Simulation summary

Compound & Case & Method & Lateral strain ε_lat (in-plane) [%] \\
\hline
Zr2Sn2SSe7 & sheet, +1.2% uniaxial strain in its plane, at right angles to a shortest lattice vector & GGA-PBEsol & -0.423 \\